Calculated properties

Formula  Space group  System  Method  DOS within ~0.4 eV of E_F [states/eV per atom]  Total spin moment per cell [μB]  Maximum atom-resolved spin moment [μB]  Near-E_F spin polarization [%]
Nb2Cu3Al  P63/mmc  Nb-site Zr (Zr_Nb), substitution level 1/12  GGA-PBEsol  1.081  0.000  0.000  -10.70